Compound; Space group; Case; Theory; Remark; Result
RuNi₃GeSi₃; Pm; -; LAK; -; density of states within about 0.2 eV of the Fermi level 0.222 states/eV per atom
MgAg2Al; Fm-3m; on the lattice of MgAg2Cd; PBE+D3(BJ); -; "density of states within about 0.2 eV of the Fermi level 0.226 states/eV per atom; mean Fermi velocity 13.04 10⁵ m/s"
Ag₆AlBi; Pmm2; on the lattice of Ag6InBi; DFT-PBEsol; -; density of states within about 0.2 eV of the Fermi level 0.319 states/eV per atom
CsCl-type RuSi; Pm-3m; -1.5% uniaxial strain along [001]; DFT-r2SCAN; doubtful; density of states within about 0.2 eV of the Fermi level 0.115 states/eV per atom
Ti₃WIrCu₅; Amm2; at 8 GPa; vdW-DF-C09; -; density of states within about 0.2 eV of the Fermi level 0.653 states/eV per atom
BiO₂; P4₂/mnm; -; DFT-PBEsol; -; density of states within about 0.2 eV of the Fermi level 0.380 states/eV per atom
CsCl-type LiAg; Pm-3m; +1% uniaxial strain along [110]; DFT-PBEsol; -; "density of states within about 0.2 eV of the Fermi level 0.294 states/eV per atom; energy relative to the unstrained cell 0.267 meV/atom; uniaxial stress, positive in tension 0.529 GPa"
Sc3Ta3Cd2; P-4m2; -1% biaxial strain in the (100) plane; DFT-PBE; -; "density of states within about 0.2 eV of the Fermi level 0.768 states/eV per atom; energy relative to the unstrained cell 2.041 meV/atom; mean in-plane stress, positive in tension -1.510 GPa"